Simulation summary

compound & space group & method & reflectance (λ = 450 nm) [%] & reflectance (λ = 550 nm) [%] & reflectance (λ = 633 nm) [%] & reflectance (λ = 650 nm) [%] \\
\hline
monoclinic Sc$_{6}$Pd$_{5}$Ge & P2/m & r2SCAN & 26 & 36 & 53 & 55 \\
tetragonal MnRh$_{4}$Al$_{5}$ & P4/mmm & r2SCAN & 44 & 46 & 51 & 51 \\
CaIrPtAl2 & P4/nmm & r2SCAN & 59 & 60 & 63 & 63 \\
hexagonal NdNiIn & P$\bar{6}$2m & r2SCAN & 53 & 57 & 56 & 55 \\
tetragonal Hf$_{2}$Ni$_{9}$Sn & P4/mmm & r2SCAN & 54 & 62 & 65 & 66 \\
Ba3BiO & Pm-3m & r2SCAN+rVV10 & 34 & 26 & 17 & 15 \\
trigonal LiMgPd$_{2}$Al$_{2}$ & P$\bar{3}$m1 & r2SCAN & 36 & 59 & 74 & 75 \\
tetragonal Pt$_{3}$Zn & I4/mmm & r2SCAN & 63 & 70 & 69 & 68 \\
orthorhombic ScMg$_{3}$Ag$_{2}$ & Pmc2$_{1}$ & r2SCAN & 65 & 66 & 69 & 70 \\
monoclinic Hf$_{3}$Pd$_{2}$Ga$_{4}$ & C2/m & r2SCAN & 46 & 49 & 51 & 52 \\
tetragonal HfNiRhZn & I$\bar{4}$m2 & r2SCAN & 45 & 48 & 53 & 55 \\
BaPt3P3 & Pm-3n & r2SCAN & 61 & 72 & 61 & 60 \\
tetragonal Ba$_{2}$CaPt$_{4}$Bi$_{3}$ & P$\bar{4}$m2 & r2SCAN+rVV10 & 41 & 46 & 53 & 54 \\
cubic CePt$_{3}$ & Pm$\bar{3}$m & r2SCAN & 59 & 56 & 50 & 49 \\
PdRhTe & Pnma & r2SCAN & 50 & 56 & 57 & 57 \\
HfTe & Pnma & r2SCAN & 41 & 43 & 43 & 44 \\
MoCr3N & Pm-3m & r2SCAN & 56 & 58 & 62 & 62 \\
monoclinic Zr$_{4}$CuSi$_{4}$ & C2/m & r2SCAN & 46 & 50 & 50 & 51 \\
orthorhombic Fe$_{5}$Ir & Cmmm & r2SCAN & 51 & 55 & 57 & 57 \\
tetragonal ZnIn$_{14}$Sn & P4/mmm & r2SCAN & 90 & 90 & 90 & 90 \\
tetragonal HfZr$_{2}$As$_{2}$ & P4/mbm & r2SCAN & 44 & 46 & 49 & 50 \\
Sc4Pb2N & I4/mmm & r2SCAN & 38 & 47 & 52 & 52 \\
monoclinic Pd$_{8}$Cu$_{2}$Ga & C2/m & r2SCAN & 58 & 63 & 66 & 66 \\
Ca3Mg2Cu7 & R-3m & r2SCAN & 55 & 69 & 77 & 78 \\